First-principles data

compound; system; method; remark; result
a-HfO2 with OH coverage of 6.7 nm⁻²; "surface O atom (bonded to Hf, and to Hf of the adsorbate; level with the adsorbate-free surface's top heavy atom) beside the adsorbed product of the step O-Hf(C5H5)(NMe2)2* + H2O → O-Hf(C5H5)(NMe2)(OH)* + HNMe2 (earlier: HfCp(NMe2)3 binds at O-H and loses NMe2 as HNMe2), surface coverage 0.84 nm⁻²"; HSE06 ΔSCF on r2SCAN+rVV10 geometries; "its lab check passed, but had no case like this; one small patch, and a learned potential made the glass; the product may have lower forms"; "core-level O 1s binding energy (from the vacuum level of the adsorbate-free surface, calibrated to one measured line) 534.10 eV; core-level O 1s binding-energy shift (relative to the substrate's own line) -0.25 eV"
OH-terminated α-cristobalite SiO2(101) bearing 4.9 single Si–OH groups per square nanometer; "O atom (in C5H14OSbSeSi; bonded to C and Sb; accepting an H bond from O) of the adsorbed product of the step O-Sb(OEt)2* + Se(SiMe3)2 → O-Sb(OEt)(Se(SiMe3))* + SiMe3(OEt) (earlier: Sb(OEt)3 binds at O-H and loses OEt as EtOH), surface coverage 0.61 nm⁻²"; HSE06 ΔSCF on r2SCAN+rVV10 geometries; "its lab check passed, but had no case like this; the product may have lower forms; less sure, as electrons probably drifted into a level that the hole pulls down"; "core-level O 1s binding energy (from the vacuum level of the adsorbate-free surface, calibrated to one measured line) 537.11 eV; core-level O 1s binding-energy shift (relative to the substrate's own line) -0.84 eV"
0.25 ML O(fcc)/Ir(111)-(2×2); "O atom (in C4CrO4; bonded to C, and to Ir of the surface) of reacted Cr(CO)6 (split into C4CrO4 (on Ir), CO2 (with O from the slab, with no bond to the surface) and CO (on Ir)), surface coverage 0.98 nm⁻²"; PBEsol ΔSCF on r2SCAN+rVV10 geometries; "its lab check passed, but had no case like this; other products may be lower"; core-level O 1s binding energy (from the Fermi level, calibrated to one measured line) 531.52 eV
a-Ta2O5 with OH coverage of 4.7 nm⁻²; "surface O atom (bonded to 2 Ta, and to Hf of the adsorbate; 1.9 Å below the adsorbate-free surface's top heavy atom; one of 2 alike) beside the adsorbed product of the step O-Hf(C5H5)(NMe2)2* + H2O → O-Hf(C5H5)(NMe2)(OH)* + HNMe2 (earlier: HfCp(NMe2)3 binds at O-H and loses NMe2 as HNMe2), surface coverage 0.79 nm⁻²"; r2SCAN ΔSCF on r2SCAN+rVV10 geometries; "its lab check passed, but had no case like this; one small patch, and a learned potential made the glass; the surface is metastable, as it has a lower form; the product may have lower forms"; "core-level O 1s binding energy (from the vacuum level of the adsorbate-free surface, calibrated to one measured line) 535.37 eV; core-level O 1s binding-energy shift (relative to the substrate's own line) 0.13 eV; initial-state part of the O 1s shift (relative to the substrate's own line) 0.02 eV; final-state (screening) part of the O 1s shift (relative to the substrate's own line) 0.11 eV"